Simulation summary

Q: What does r2SCAN meta-GGA give for a native O interstitial paired with a H interstitial (O_i–H_i) in baddeleyite (ZrO2) (charge -1, atom: Zr with 8 O at 2.07 to 2.34 Å, 2.2 Å from the defect)?
A: The ground-state Bader charge of Zr is 2.66 e and the Zr Bader charge variation ΔQ with respect to the perfect lattice is 0.00 e.